[r2SCAN with HSE06 band edges] β-lithium orthotantalate, F incorporated on the O sublattice, crystallographic site 8f, atomic coordinates (0.2, 0.12, 0.37) (remark: further charges may be stable): FWHM at room temperature of the luminescence from hole capture by a centre of charge 0 = 0.77 eV
[r2SCAN+rVV10 with HSE06 band edges] P2TeS6 [R3], S vacancy, site 9b at 0 0.68 0.14 (remark: From another starting structure this defect rearranged the whole cell, so a lower form exists, its energies are upper limits, and its levels may be wrong): PL band width W(300 K) for electron capture by the -1 state = 0.41 eV
[r2SCAN with HSE06 band edges] Sr2ZrO4 [Pbam], O vacancy, on the 4g position, fractional coordinates 0.21, 0.05, 0 (remark: further charges may be stable): FWHM at room temperature of the luminescence from hole capture by a centre of charge +1 = 0.61 eV
[r2SCAN+rVV10 with HSE06 band edges] Cd3Se2S [Cc], vanadium incorporated on the Cd sublattice, site 4a: 0 0.08 0: FWHM at room temperature of the luminescence from hole capture by a centre of charge 0 = 0.30 eV
[r2SCAN with HSE06 band edges] AgCuGa2O4 [P-6m2], Ga on Cu's site (remark: further charges may be stable): PL band width W(300 K) for electron capture by the +2 state = 0.35 eV
[r2SCAN with HSE06 band edges] indium gallium zinc oxide [R3m], vanadium incorporated on the Ga sublattice: FWHM at room temperature of the luminescence from hole capture by a centre of charge +1 = 0.60 eV
[r2SCAN with HSE06 band edges] BaGaF5 [P2_12_12_1], Si incorporated on the Ga sublattice (remark: further charges may be stable): FWHM at room temperature of the luminescence from hole capture by a centre of charge 0 = 0.98 eV
[r2SCAN with HSE06 band edges] Li4P2S6 [P-3m1], N on S's site, site 6i at 0.44 0.56 0.75: PL band width W(300 K) for electron capture by the 0 state = 0.59 eV
[r2SCAN+rVV10 with HSE06 band edges] KTbS2 [R-3m], S vacancy (remark: further charges may be stable): FWHM at room temperature of the luminescence from hole capture by a centre of charge +1 = 0.49 eV
[r2SCAN with HSE06 band edges] BiMg2O2(PO4) [Pnma], Cl incorporated on the O sublattice, Wyckoff position 8d at (0.0, 0.5, 0.83): FWHM at room temperature of the luminescence from hole capture by a centre of charge 0 = 0.63 eV
[r2SCAN+rVV10 with HSE06 band edges] AuCl [I41/amd], Se on Cl's site: FWHM at room temperature of the luminescence from hole capture by a centre of charge -1 = 0.20 eV
[r2SCAN with HSE06 band edges] YBiO4 [P2/c], N incorporated on the O sublattice, on the 4g position, fractional coordinates 0.25, 0.45, 0.98 (remark: further charges may be stable): FWHM at room temperature of the luminescence from hole capture by a centre of charge -1 = 0.40 eV